diamond cubic Si (space group Fd-3m), vacancy of Si next to interstitial Cl, net spin 1 μB at charge +2 and 0 μB at charge +1; HSE (remark: may be a broken-symmetry spin state); transition level above valence band (+2/+1): 0.17 eV; transition level below conduction band (+2/+1): 0.97 eV
neutral C atom interacting with a neutral Sb atom in vacuum, lowest electronic state found, positive if the Sb end is positive; scalar-relativistic r2SCAN (remark: the basis may hold a barely bound electron too tightly); dipole moment (0.15 Å apart): -1.29 D
amorphous Ga-Zn oxide (Ga:Zn = 5:1), O atom (bonded to 2 Ga and 1 Zn; 3.10 Å from the defect) at an O vacancy holding one H (charge -1; as H on metal; the missing O was bonded to 2 Ga and 2 Zn; nearest metals Ga at 1.4 Å, Ga at 1.7 Å, Ga at 2.1 Å, Ga at 3.0 Å and Ga at 3.6 Å); r²SCAN (remark: not checked against measurements; a learned potential made the glass; metals trap two of the electrons, and in HSE06 such forms are almost never as stable as charge +1; without the cell's charged background, about 0.2 eV higher per unit of positive charge; with the core hole its sign may differ); initial-state O 1s binding-energy shift (relative to its element's mean in the defect-free film): 0.35 eV; initial-state O 1s binding-energy shift (relative to the same atom without the defect): -0.04 eV
cubic iridium (space group Fm-3m), unsupported (100) film with a thickness of 1.16 nm, made, 6 atomic layers, with 6.7 F atoms/nm² adsorbed in an ordered layer on the top face, 300 K, current along [011]; PBEsol + non-self-consistent spin-orbit coupling on rescaled r2SCAN geometries (remark: not checked against measurements); ballistic conductance per width: 16.0 G₀/nm; ballistic conductance per cross-sectional area: 1.08 ×10¹⁵ S/m²; ratio to the bulk's ballistic conductance per area: 0.554; ratio to the bulk's conductivity (at the same constant relaxation time): 0.352; ratio to the clean film's ballistic conductance (along the same crystal direction): 0.737
bare Mo(110), MoOF4 adsorbed on a full inhibitor layer of bis(dimethylamino)dimethylsilane (bound by SiMe2(NMe2)2 → SiC6H17N2* + ½ H2; 2.0 per nm²), 1.54 nm² cell; transition-state theory on rev-vdW-DF2//r2SCAN+rVV10 (remark: not checked against measurements; its electronic state is in doubt; the inhibitors move aside, over an unknown barrier; with estimated vibrations); Arrhenius activation energy of molecular desorption (400 °C): 3.22 eV; log10 of the rate constant of molecular desorption in s⁻¹ (250 °C): -13.9; log10 of the rate constant of molecular desorption in s⁻¹ (400 °C): -6.9; log10 of the rate constant of molecular desorption in s⁻¹ (550 °C): -2.5
F_O in a-In2O3, at an O site originally bonded to In at 2.05 Å, In at 2.11 Å, In at 2.20 Å, In at 2.23 Å; r²SCAN (remark: a learned potential made the glass; not checked against measurements; one site in one model); reaction energy of filling the O vacancy (negative if favourable) (from ½F2, charge 0 when empty and +1 when filled, Fermi level at the conduction band minimum): -5.16 eV; reaction energy of filling the O vacancy (negative if favourable) (from ½F2, charge +2 when empty and +1 when filled, Fermi level at the conduction band minimum): -4.64 eV
a-Al2O3 (7.2 OH/nm²), reaction Mo(C6H6)2 → Mo(C6H6)* + C6H6 at a full inhibitor layer of acetic acid (bound by AcOH + OH* → C2H3O2* + H2O; 5.4 per nm²), 1.11 nm² cell, gas at 10 Pa; transition-state theory on HSE06-D3(BJ)//r2SCAN+rVV10 (remark: not checked against measurements; a structure isn't fully relaxed; from a constrained structure, not a true saddle; one patch of a glass that a learned potential made; the reference layer relaxed to a lower form; the separated products may be too high; the slab has a lower form; the true top may be higher; with estimated vibrations); log10 of the net rate per site in s⁻¹, ignoring competing reactions (150 °C): -43.4; log10 of the net rate per site in s⁻¹, ignoring competing reactions (250 °C): -34.9; log10 of the net rate per site in s⁻¹, ignoring competing reactions (350 °C): -29.1
Ag guest atoms at the symmetric (10-11)[1-210] tilt boundary of hcp Ru, substituting for Ru, 7.6 solute atoms per nm²; PBEsol + Landauer transport (remark: the same calculation in r2SCAN missed its lab check on pure metals' clean boundaries; may not be converged); specific resistance added to the clean boundary's: 0.383 fΩ m²; specific resistance: 0.666 fΩ m²; mean electron reflection probability: 51.9 %; Landauer conductance per area: 0.7787 ×10¹⁵ S/m²
SnCl(OH) + Cl⁺ + 2e⁻ channel in the electron ionization of gas-phase SnCl2(OH); CCSD(T)//ωB97X-D3(BJ) (remark: not checked against measurements); thermochemical threshold energy at 0 K: 14.60 eV
the gas-phase reaction FeCpCl(CO)2 → FeCl(CO)2 + Cp; PBE0-D3(BJ) (remark: not checked against measurements; a ground state's spin is unsure); bond dissociation enthalpy at 298 K: 246.7 kJ/mol; reaction entropy at 298 K and 1 bar: 239 J/(mol K)
GeSi3 (space group P-4m2), K on Ge's site, an ordered alloy, with the pure elements as reservoirs; r2SCAN with HSE06 band edges (remark: not converged with the cell's size; not checked against measurements); formation energy with Fermi level in mid gap: 4.60 eV; most stable charge with Fermi level in mid gap: 0.00 e
SrSnO3 (hexagonal, 4H polytype), stress-free, space group P31c; r2SCAN+rVV10 (remark: not checked against measurements; the 4H hexagonal cell's phonons weren't tested); mean bond length of Sr: 2.586 Å; effective coordination number of Sr: 6.1; mean bond length of Sn: 2.070 Å; effective coordination number of Sn: 6
the gas-phase dissociative ionization e⁻ + MoHF5 → MoHF4⁺ (rearranged) + F + 2 e⁻; B2GP-PLYP-D3(BJ)//ωB97X-D3(BJ) (remark: not checked against measurements; lacks the spin-orbit correction); thermochemical threshold energy at 0 K: 12.76 eV
F2 adsorbate on a bare m-ZrO2(-111) slab, coverage 0.75 per nm², reacted: split into 2 × F (on Zr), 1 F-F bond opened; RPBE-D3//r2SCAN+rVV10 (remark: not checked against measurements); reactive adsorption energy from the gas (negative if exothermic): -3.55 eV
amorphous In-Ga-Zn oxide (In:Ga:Zn = 2:1:1), O atom (bonded to 2 In and 1 Ga at 1.86 to 2.08 Å), defect-free, quenched sample 1; r2SCAN with semicore states (remark: such values missed their lab check; a learned potential made the glass); quadrupole coupling C_Q of ¹⁷O: 4.34 MHz
tin-doped P6₃mc GaN with 2.08% substitution on the gallium sublattice (9.2×10²⁰ dopant atoms/cm³), periodic array of neutral dopants, at the undoped r2SCAN lattice, no spin-orbit coupling; HSE06 on r2SCAN geometries (remark: this method missed its lab check); theoretical change in the band gap on doping (between the host-like band edges): -0.181 eV
alpha-quartz silicon(IV) oxide (space group P3221), P_Si-N_O, charge -1, spin 1/2, about C1 symmetry, nucleus: Si with 4 O at 1.60 to 1.63 Å, 2.98 Å from the atom with the most spin; DD-PBE0 on HSE06 geometries (remark: this charge is never the stable one); net spin on the atom (in its Voronoi cell): 0.001 electrons
amorphous form of InGaZnO4, Zn atom (neighbours O at 1.94, 1.99 and 2.12 Å; H at 1.54 Å; nearest metal Zn at 3.05 Å; 1.54 Å from the defect) at an O vacancy holding one H (charge -1; as H on metal; the missing O was bonded to 2 Ga and 2 Zn; nearest metals Zn at 2.0 Å, Ga at 2.0 Å, Zn at 2.0 Å, Ga at 2.4 Å and Zn at 3.3 Å); LAK ΔSCF on r2SCAN geometries (remark: not checked against measurements; a learned potential made the glass; metals trap two of the electrons, and in HSE06 such forms are almost never as stable as charge +1; without the cell's charged background, about 0.2 eV higher per unit of positive charge); core-level Zn 2p binding-energy shift (relative to its element's mean in the defect-free film): -0.03 eV
gallium monoarsenide, Cr_Ga, net spin 3 μB at charge 0 and 4 μB at charge -1; DD-r2SCAN (remark: such values missed their lab check); relaxation energy (charge 0, from the geometry of charge -1): 0.13 eV; Huang Rhys factor (charge 0, from the geometry of charge -1): 9.2; effective phonon energy (charge 0, along the 0/-1 configuration coordinate): 13 meV; relaxation energy (charge -1, from the geometry of charge 0): 0.13 eV; Huang Rhys factor (charge -1, from the geometry of charge 0): 8.9; effective phonon energy (charge -1, along the 0/-1 configuration coordinate): 13 meV
dissociation step *CHCCHC → *CCHC + *CH on the (111) facet of Ni; RPBE//rev-vdW-DF2 (remark: not checked against measurements); reaction energy (each species adsorbed separately): 0.42 eV
aqueous cleavage of the Si-Si bond of SiH-Si at a corner of a ten-atom cage cut from silicon and capped with H, as on a (111) face (a cluster model of silicon) by water, 3 further explicit waters, in pure water, associative path; r2SCAN-D4/SMD//B3LYP-D4 (remark: this method missed its lab check); Gibbs energy barrier at 25 °C (largest rise from the reactants or any minimum reached first): 127.1 kJ/mol; log10 of the Eyring rate per bond in s⁻¹ (25 °C, in pure water): -9.5
germanium-doped Hf0.5Zr0.5O2 in the polar Pca2_1 phase, Ge on 6.25% of cation sites, (001) film at -2% biaxial strain, one quasi-random Hf15Zr15Ge2O64 cell, uniform polarization reversal with the polar and spacer layers swapping roles; LDA (remark: the same calculation in r2SCAN+rVV10 missed its lab check; real films switch at far lower fields); intrinsic coercive field from the path's steepest slope (forward): 10.7 MV/cm; intrinsic coercive field from the path's steepest slope (backward): 10.4 MV/cm
gas-phase dissociative ionization e⁻ + Re(NMe2) → Re⁺ + NMe2 + 2 e⁻; r2SCAN-D4//ωB97X-D3(BJ) (remark: not checked against measurements); thermochemical threshold energy at 0 K: 9.75 eV
Si32P4O74 supercell representing PSG with Si/P = 8, reaction Si-O + HF → Si-F + H-O of one molecule with one Si-O bond, at one 1.61 Å bond picked as typical, with the attacked Si bonded to 4 O, and the leaving O to 2 Si at an angle of 162° to the bond; r2SCAN+rVV10 (remark: this method missed its lab check on reaction energies; the glass is a bond-switching model); free energy of reaction (each gas at 1 bar, 25 °C): 0.23 eV; free energy of reaction (each gas at 1 bar, 400 °C): 0.81 eV; free energy of reaction (each gas at 1 bar, 900 °C): 1.55 eV
dissociation of CH2N* into HCN* and H* on the Si-terminated HfSi(210) surface (lattice parameters b < c < a); RPBE//rev-vdW-DF2; activation barrier from the adsorbed reactant: 1.21 eV
zinc monoxide, Sn_i, in the lowest form on its migration path; HSE (remark: a rival form or path lies close; not checked against measurements); relaxation volume (charge +2, Fermi level at the valence band top): 28.4 Å³; relaxation volume (charge +2, Fermi level at the conduction band bottom): 33.6 Å³
the transition state of the gas-phase abstraction YCl3 + H → YCl2 + HCl, doublet path; ωB97X-D3(BJ); magnitude of the imaginary frequency: 172 cm-1; total Hirshfeld charge on the first reactant's atoms: -0.17 e; net spin population on the first reactant's atoms: 0.97
La in place of Zr paired with a vacancy of O at the 180° domain wall on (010) in polar orthorhombic (Pca21) ZrO2, with the tetragonal pattern kept and the polar layers in register, charge +1, defect at (0, 0, 0) and (-0.25, -0.25, 0.25) of the non-polar parent's cell, 3-fold O site, one defect per 54 Å² of wall, wall moving with oxygen staying in its cation tetrahedron; HSE06 on r2SCAN+rVV10 geometries (remark: not checked against measurements); barrier for the same area of wall without the defect: 0.041 eV
HfH2 + H⁻ channel of DEA to gaseous HfH3; B2GP-PLYP-D3(BJ)//ωB97X-D3(BJ) (remark: not checked against measurements); thermochemical threshold energy at 0 K: 2.65 eV
(0001) face of bare cobalt, ordered monolayer of the carboxylic acid C13H26O2 (R-COOH → RCOO* + ½ H2, R = dodecyl), 4.76 molecules per nm², 1 per cell; r2SCAN+rVV10 on rev-vdW-DF2 geometries (remark: not checked against measurements; uncertain by about 0.2 μB); change in the ferromagnetic slab's spin moment on coating: 0.2 μB per molecule
first transition state in the aqueous cleavage of the Ti-N bond of Ti(OH)3-NHTi(OH)3 (a cluster model of the oxidised surface of a nitride of Ti) by HF2⁻, 3 further explicit waters, etchant at 1 mol/L, a path on which the metal first binds the new group; at this point: Ti-F forms; ωB97M-V/SMD//B3LYP-D4; Ti-N Wiberg bond order (bond to the leaving group): 0.57; intrinsic atomic orbital charge on the central Ti: 1.49 e; intrinsic atomic orbital charge on the leaving N: -0.96 e; Ti-F Wiberg bond order (forming bond): 0.04
gas-phase dissociation SeCl(NEtMe) → SeCl + NEtMe; ωB97M-V//ωB97X-D3(BJ) (remark: not checked against measurements); bond dissociation energy at 0 K: 2.27 eV